First-principles data

rhombohedral GaScY2N4 in R-3m ([1-100] axis strained uniaxially by -4.5%) was studied in DFT (r2SCAN), where its average Poisson strain equals 1.851 %. cubic cesium hexafluoroaluminate in Fm-3m ([111] axis strained uniaxially by +1%) was studied in DFT (r2SCAN), where its conduction-band effective mass equals 0.44 m₀. Within DFT-PBE, monoclinic SnSi4Ge5 in Cm is found to have a minimum first-shell coordination distance d_min of Ge of 2.415 Å and a maximum distance from Ge to its first-shell neighbors of 2.656 Å. Within DFT (r2SCAN), Mg3Hf2O7 in Cmc21 (+1.5% biaxial strain in the (001) plane) is found to have a hole effective mass mh* harmonically averaged over directions of 0.972 m₀, an E_strain of 4.425 meV per atom and a mean biaxial stress (tension positive) of 4.348 GPa. rhombohedral AgNaClBr in R3m was studied in PBE+D3, where its conduction-band effective mass equals 0.30 m₀. Within DFT-PBE, tetragonal VMnSr2O6 in P4/mmm (at the lattice parameters of Ca2MnVO6) is found to have a net spin moment of 0.3 μB/atom. Within rev-vdW-DF2, trigonal GaB3N2As2 in P3m1 is found to have an atomic volume of 13 Å^3/atom. Within revPBE, monoclinic WTa2C3 in C2/m (under biaxial strain of +1% in the (001) plane) is found to have a density of states within about 0.4 eV of the Fermi energy of 0.364 states/eV per atom. monoclinic CdPbS2 in Cm was studied in revPBE, where its density of states within about 0.2 eV of the Fermi energy equals 0.046 states/eV per atom. TaCu in Pm-3m was studied in DFT-PBEsol, where its Fermi velocity averaged over the Fermi surface equals 3.763 10⁵ m/s. alpha-zirconium in P6_3/mmc ([0001]–[1-100] shear strain: +3.38%) was studied in CHGNet 0.3.0 (machine-learned potential), where its E_strain equals 0.690 meV per atom and its shear stress σs equals 0.291 GPa. Within DFT-PBE, hexagonal lithium bismuthide (Li3Bi) in P6_3/mmc ([0001] axis strained uniaxially by -2.4%) is found to have a frequency of the lowest Γ-point optical mode (negative values denote imaginary frequencies) of 37.08 cm-1. A freestanding sheet of W2Se3Te (in-plane uniaxial ε = +2.25%, ⊥ shortest lattice translation) was studied in DFT-PBE, where its transverse in-plane strain ε_trans equals -0.380 %. cubic lutetium dihydride (+1.5% (110) biaxial strain, out-of-plane dimension fixed) was studied in DFT (r2SCAN), where its frequency of the lowest Γ-point optical mode (negative values denote imaginary frequencies) equals 919.8 cm-1. orthorhombic CuCaOS in Pmmm was studied in DFT-PBEsol, where its E_form equals -1.2 eV/atom. CsBrF in I4/mmm was studied in HSE06@PBE, where its calculated energy band gap equals 3.8 eV. A-type yttrium oxide was studied in DFT-PBEsol, where its cell length a equals 3.637 Å, its length of lattice vector c equals 5.783 Å, its D_calc equals 5.660 g cm⁻³, its mean nearest-neighbour distance equals 2.257 Å, its minimum first-shell coordination distance d_min of Y equals 2.185 Å and its maximum distance from Y to its first-shell neighbors equals 2.545 Å. Experimentally, Y2O3 (bcc, Ia-3) has a density of 5.03 g/cm³. Within DFT (LDA), triclinic AlGaIn2N4 in P1 (P1 ordering, 56% unlike pairs) (remark: doubtful: it includes the strain energy of another functional's geometry) is found to have a total energy with respect to the Cm-ordered phase of 0.603 meV per atom. Within AM05, cubic perovskite barium zirconate (under biaxial strain of +1% in the (110) plane) is found to have an E_strain of 2.697 meV per atom and a mean biaxial stress (tension positive) of 2.998 GPa. Within HSE06@PBE, monoclinic Sn2GeSiO8 in P2/m (under biaxial strain of +0.75% in the (001) plane) is found to have a calculated direct band gap of 2.837 eV. Within PET-OMat-S (machine-learned potential), YIrC2 in Amm2 is found to have an E_form of -0.3 eV/atom. Within DFT (LDA), rhombohedral AlScLa2O6 in R-3 is found to have a D_calc of 6.372 g cm⁻³, a mean nearest-neighbour distance of 2.008 Å, a cell length a of 5.513 Å, a length of lattice vector c of 13.24 Å and an average distance from the Sc site to its 6 nearest neighbors of 2.049 Å. Within MACE-MPA-0 (machine-learned potential), tetragonal ZnCaO2 in I4_1/amd is found to have a frequency of the lowest Γ-point optical mode (negative values denote imaginary frequencies) of -125.7 cm-1. tetragonal Ag4BN2Cl in P4/mmm was studied in DFT-PBEsol, where its E_form equals 0.2 eV/atom.